Calculated properties

DFT (r2SCAN) run on SrCa₂N₂ (space group C2/m) finished: formation energy = -0.84 eV per atom
DFT (r2SCAN) run on V₃Ni₁₀Cu₅Pb₂ (space group Amm2) finished: formation energy = -0.12 eV per atom
DFT (r2SCAN) run on CoScCrO₄ (space group Imma) finished: formation energy = -2.56 eV per atom
DFT (PBEsol) run on Cs₂Ni₂Cu₄P₅ (space group I4/mmm) finished: formation energy = -0.32 eV per atom
DFT (r2SCAN) run on W₄B₃ (space group C2/m) finished: formation energy = -0.23 eV per atom
DFT (r2SCAN) run on Ti₈N₈H (space group F4̄3m), non-spin-polarized finished: formation energy = -1.68 eV per atom
r2SCAN+rVV10 run on Y₂Si₃ (space group Amm2) finished: formation energy = -0.67 eV per atom
r2SCAN0 run on Al₁₆Hf₇SiO₄₀ (space group Pmm2) finished: formation energy = -3.42 eV per atom
r2SCAN+rVV10 run on MgGa2Te2Se2 (space group C2) finished: formation energy = -0.74 eV per atom
r2SCAN+rVV10 run on Ba₂Sr₂Sn₃O₁₀ (space group Cmce) finished: formation energy = -2.62 eV per atom
r2SCAN+rVV10 run on Sr₂CuZn (space group P6₃/mmc) finished: formation energy = -0.13 eV per atom
r2SCAN+U run on Ca7BeMn8Te8O48 (space group P1) finished: formation energy = -1.97 eV per atom